Computed values

Within r2SCAN on HSE06 geometries, S on N's site next to S on N's site in wurtzite AlN (P63mc) (charge -1, spin 1/2, about Cs symmetry, nucleus: Al with 4 N at 1.89 to 1.91 Å, 2.64 Å from the atom with the most spin, mean of 2 alike) (remark: the isotropic part lacks core polarization) is found to have a ²⁷Al Fermi contact coupling A_iso of 6.51 MHz and an axial part b of the aluminum-27 hyperfine interaction (A∥ = A_iso + 2b) of 8.96 MHz.
The reaction Ca* + 2 F* + Zn(C2H5)2(g) → Ca vacancy + CaF(C2H5)(g) + ZnF(C2H5)(g) at a top Ca atom (originally bonded to 7 F) on (111) facet of CaF₂ (cell area 1.52 nm²) was studied in HSE06-D3(BJ)//r2SCAN+rVV10 (remark: r2SCAN+rVV10 missed its lab check on which materials etch), where its overall reaction energy, normalized per atom removed equals 8.06 eV.
A surface Zr atom (bonded to 6 O, and to O of the adsorbate; 1.4 Å below the adsorbate-free surface's top heavy atom; one of 2 alike) beside reacted EtCOOH (split into C3H5O2 (on Zr) and H (on O)) on clean monoclinic ZrO₂(1̄11) surface (adsorbate coverage of 0.75 per nm²) was studied in r2SCAN ΔSCF on r2SCAN+rVV10 geometries (remark: its lab check passed, but had no case like this; its calibration, in a metal, may not carry over; other products may be lower; less sure for a transition metal in a compound), where its Zr 3d5/2 binding energy (referenced to the vacuum level of the adsorbate-free surface, calibrated to one measured line) equals 186.71 eV.
Within ωB97M-V/SMD//B3LYP-D4, the aqueous-phase oxidation of the silicon–germanium bond in Si(OH)₃-GeH₃ (a model cluster for SiGe) using H₂O₂ as the oxidant along with HF (microsolvated by 3 additional waters, 1 M etchant with its components preassociated, oxidation via a stepwise route) (remark: this method missed its lab check) is found to have a reactant-complex free energy at 25 °C, referenced to the free reactants of 13.3 kJ mol⁻¹, a Gibbs free energy change for forming the intermediate adduct from the separated reactants at 25 °C of 69.5 kJ mol⁻¹, a Gibbs energy of the second transition state relative to the separated reactants, Ge-O forms, Si-Ge breaks, O-O breaks and 3 H transfers, 25 °C of 101.5 kJ mol⁻¹ and a free energy of the product complex with respect to the isolated reactants at 25 °C of -482.4 kJ mol⁻¹.
Within r2SCAN+rVV10//rev-vdW-DF2, the reaction Pt(CH3)2(cod)(g) + 45/2 O3(g) → Pt(s) + 10 CO2(g) + 13/2 H2(g) + 45/2 O2(g) + 5/2 H2O(g) (cod: 1,5-cyclooctadiene) (remark: this method missed its lab check, putting depositions too far uphill) is found to have an electronic reaction energy ΔE_r of -84.29 eV, a Gibbs free energy change at 200 °C for gaseous reactants and products each at 1 bar of -96.94 eV, a Gibbs free energy change at 300 °C for gaseous reactants and products each at 1 bar of -99.42 eV and a Gibbs free energy change at 400 °C for gaseous reactants and products each at 1 bar of -101.86 eV.
Within r2SCAN meta-GGA, an ordered substitutional alloy with C occupying 1/8 of the P sites in InP (F4̄3m, cubic) (neutral In₈P₇C supercell, space group F4̄3m, (111)[112̄] shear, all other stress components relaxed) is found to have an In-P bond length (most elongated bond of this type) under a shear strain of 0% of 2.591 Å, an In-P bond length (most elongated bond of this type) under a shear strain of 1.4% of 2.596 Å, an In-P bond length (most elongated bond of this type) under a shear strain of 3.5% of 2.602 Å, an In-P bond length (most elongated bond of this type) under a shear strain of 7% of 2.614 Å, an In-P bond length (most elongated bond of this type) under a shear strain of 10.5% of 2.627 Å and an In-P bond length (most elongated bond of this type) under a shear strain of 14% of 2.642 Å.
nitrogen in-diffusion at the stepped Mo(321) surface (N coverage 10.8 nm⁻² (6 per cell), least strongly bound atom, lowest-energy subsurface site at depth ≤ 2.15 Å → lowest-energy site at depth 2.15–4.3 Å, others stay on the surface) was studied in rev-vdW-DF2 + harmonic transition-state theory (remark: not checked against measurements; metastable, as a structure with another adatom moved lies lower; a whole plane shifted sideways, so it may depend on the slab's size), where its lg(k/s⁻¹) at 200 °C equals -6.6, its lg(k/s⁻¹) at 300 °C equals -3.2 and its lg(k/s⁻¹) at 400 °C equals -0.8.
Within r2SCAN meta-GGA, a N–Li defect pair (N_O–Liᵢ) in quartz (SiO₂) (P3₂21, trigonal) (overall spin moment 1 μB when the defect charge is -1, 0 μB when it is -2, metastable arrangement when it is -1) (remark: one charge is never the lowest (negative U); the pair isn't bound at some charges; one vibration describes it poorly; from an extrapolated curve; such barriers missed their lab check, and real ones can be far lower) is found to have a non-radiative electron-capture barrier by Marcus theory, starting from charge state -1 of 0.54 eV and a Marcus barrier for hole capture in charge state -2 of 0.65 eV.
Within rev-vdW-DF2, an ordered monolayer of the thiol C7H8S (R-SH → RS* + ½ H2, R = benzyl) on bare Rh(111) substrate (2-molecule cell, 4.02 molecules/nm²) (remark: this kind of calculation missed its lab check; such tilts were far too large) is found to have a mean tilt angle θ of the tails relative to the surface normal of 42 °.
the dissociation of adsorbed CH₂CCH into adsorbed CHCCH and H on the Al/Ru-terminated RuAl(110) surface was studied in harmonic transition-state theory on RPBE//rev-vdW-DF2, where its log10 k_fwd (s⁻¹) at 200 °C equals 5.8, its log10 k_fwd (s⁻¹) at 300 °C equals 7.0, its log10 k_fwd (s⁻¹) at 400 °C equals 7.9 and its log10 of the reverse rate coefficient in s⁻¹ per surface site at 300 °C, for unit coverages of the reacting species equals 8.2.
Within ωB97M-V/SMD//B3LYP-D4, the aqueous cleavage of the Si-O bond of Si(OH)3-OSiH3 (a cluster model of SiO2) by H3PO4 (no further explicit waters, etchant at 1 mol/L, associative path) (remark: this method missed its lab check; the change with temperature is unreliable) is found to have a Δ‡G at 80 °C (greatest increase from the reactants or any preceding local minimum) of 89.5 kJ mol⁻¹, a log10 k (Eyring, per bond, k in s⁻¹, 80 °C, 1 M etchant) of -0.4, a Δ‡G at 160 °C (greatest increase from the reactants or any preceding local minimum) of 105.3 kJ mol⁻¹ and a log10 k (Eyring, per bond, k in s⁻¹, 160 °C, 1 M etchant) of 0.3.
Ge on C's site next to a vacancy of C in C (Fd-3m) (charge -1, spin 1/2, about C2h symmetry, nucleus: C with 3 C at 1.50 to 1.53 Å and 1 Ge at 2.02 Å, with the most spin, mean of 4 alike) was studied in PBEsol on HSE06 geometries (remark: not a gapped ground state in this method), where its ¹³C Fermi contact term a equals 57.4 MHz, its axial component b of the carbon-13 hyperfine tensor (A∥ = a + 2b) equals 17.4 MHz and its integrated spin magnetization in the atom's Voronoi volume equals 0.152 electrons.
Within r2SCAN ΔSCF on r2SCAN+rVV10 geometries, a C atom (bonded to H and C, and to O of the surface) of intact adsorbed C2H2 on bare alpha-Al₂O₃ (0001) (adsorbate coverage of 0.73 per nm²) (remark: not checked against measurements) is found to have a C 1s core-level shift (CLS) referenced to the C with H and C as bonded neighbors in isolated gas-phase C₂H₂ of -0.75 eV, an initial-state part of the C 1s BE shift, referenced to C bonded to H and C in gaseous C₂H₂ of 1.02 eV and a final-state (screening) part of the C 1s shift relative to C bonded to H and C in gaseous C₂H₂ of -1.77 eV.
A Zn atom (bonded to 4 O; 2.28 Å from the defect) at interstitial H (charge -1; as a hydroxyl; nearest metals Zn at 2.3 Å, In at 2.6 Å, In at 2.6 Å, Zn at 2.9 Å and In at 3.0 Å) in amorphous In-Ga-Zn oxide (In:Ga:Zn = 4:1:1) was studied in r2SCAN meta-GGA (remark: such values missed their lab check; a learned potential made the glass; it may ionize in a larger cell; metals trap two of the electrons, and in HSE06 such forms are almost never as stable as charge +1; the sign means little, as η is near 1), where its ⁶⁷Zn NMR quadrupolar coupling parameter C_Q equals 20.4 MHz and its quadrupole asymmetry parameter η equals 0.95.
One impact of a neutral 15 eV Ar atom on single layer of WS₂ (incident along the normal, aimed at a point 0.1 Å from the middle of the widest gap between the top atoms, trajectory axis 1.73 Å from a surface-top S and 1.87 Å from another surface-top S, slab temperature 0 K, at maximum force on the projectile) was studied in PBEsol on r2SCAN geometries (remark: not checked against measurements; one trajectory, not a mean), where its PE vs. resting slab + distant projectile equals 7.72 eV.
Within DFT (PBEsol), a single Mn adatom on Hf(0001) is found to have a ΔE(hcp − fcc) of 0.008 eV.
An O atom (bonded to 1 In and 2 Ga at 1.81 to 2.11 Å) in In-Ga-O in the amorphous phase (In:Ga at. ratio 1:2) (no defects, quench #6) was studied in LAK on r2SCAN geometries (remark: such values missed their lab check; a learned potential made the glass), where its ¹⁷O quadrupole coupling constant (C_Q) equals 5.19 MHz.
Within r2SCAN+rVV10, an O atom (bonded to S, and to Ru of the surface) of intact adsorbed SOCl2 on O(2×2)/Ru(0001) surface with hcp-site O at 1/4 ML coverage (adsorbate coverage of 0.99 per nm²) (remark: at best metastable, as a reacted form is lower) is found to have an O–S bond length of 1.48 Å, a bond length between adsorbate O and surface Ru of 2.22 Å and a vertical distance above the highest heavy atom of the adsorbate-free surface of 1.0 Å.
An ordered monolayer of the sulfonic acid C6H6O3S (R-SO3H → RSO3* + H*, R = phenyl, H* on a surface anion) on unfunctionalized RuO₂(110) (1-molecule cell, 2.55 molecules/nm²) was studied in optB88-vdW on rev-vdW-DF2 geometries (remark: not checked against measurements; r2SCAN+rVV10's magnetism here may be an artefact; noisy by about 0.05 eV), where its φ (uncoated substrate) equals 5.75 eV.
the gas-phase formation of IrCl(PF₃)₄ and H₂ from IrH(PF₃)₄ and HCl by protonolysis was studied in r2SCAN-D4//ωB97X-D3(BJ) (remark: the same calculation in ωB97M-V missed its lab check on activation energies; a lower saddle may exist), where its enthalpy of activation at 298 K (singlet pathway, from separated reactants) equals 177.1 kJ mol⁻¹.
ZnO:Ta (P6_3mc, N_Ta = 5.9×10²⁰ cm⁻³, substitutional on 1.39% of the Zn sublattice) (neutral dopant in a 3m configuration, repeated periodically, cell clamped at the dopant-free r2SCAN lattice, SO coupling ignored) was studied in LAK on r2SCAN geometries (remark: not checked against measurements; another form is close in energy, and other methods may prefer it), where its shift of the valence band maximum on doping, referenced to the host atomic cores equals -0.021 eV, its fraction of spectral weight preserved at the valence band edge equals 89 % and its percentage contribution of tantalum to the valence band maximum (VBM) equals 0.0 %.
An O atom (bonded to 1 Ga and 2 Zn; 3.24 Å from the defect) at interstitial H (charge +1; as a hydroxyl; nearest metals Zn at 2.4 Å, In at 2.5 Å, Zn at 2.5 Å, In at 2.6 Å and Zn at 2.7 Å) in amorphous indium gallium zinc oxide with an atomic ratio of In:Ga:Zn = 1:1:4 was studied in HSE06 on r2SCAN geometries (remark: such values missed their lab check; a learned potential made the glass; includes a lasting rearrangement of the glass), where its ¹⁷O quadrupole coupling constant (C_Q) equals 4.86 MHz.
Within r2SCAN meta-GGA, an O atom (bonded to 2 In and 1 Ga; 2.67 Å from the defect) at an O vacancy (charge 0; the missing O was bonded to 2 In and 2 Ga; nearest metals Ga at 1.6 Å, Ga at 1.7 Å, In at 2.6 Å, In at 2.8 Å and Ga at 3.4 Å) in amorphous In-Ga oxide (In:Ga = 2:1) (remark: such values missed their lab check; a learned potential made the glass; includes a lasting rearrangement of the glass) is found to have a ¹⁷O quadrupole coupling constant (C_Q) of 4.96 MHz and a quadrupole asymmetry parameter η of 0.81.
Within r2SCAN + T-matrix and Boltzmann transport, Ga replacing C (Ga_C) in 3C-SiC (charge state +1, 2 unpaired electrons, free-carrier scattering neglected, defect concentration 1 × 10²⁰ cm⁻³) (remark: this method missed its lab check on dopants that give free carriers; leaves out scattering by the defect's spin or reorientation; rough, as its electronic state depends on the k-points) is found to have an average phonon-defect scattering rate at 2 THz due to the mass difference only of 0.32 ns⁻¹, an average phonon-defect scattering rate at 3 THz due to the mass difference only of 2.1 ns⁻¹, an average phonon-defect scattering rate at 4 THz due to the mass difference only of 9.7 ns⁻¹, an average phonon-defect scattering rate at 6 THz due to the mass difference only of 160 ns⁻¹, an average phonon-defect scattering rate at 8 THz due to the mass difference only of 120 ns⁻¹ and an average phonon-defect scattering rate at 12 THz due to the mass difference only of 57 ns⁻¹.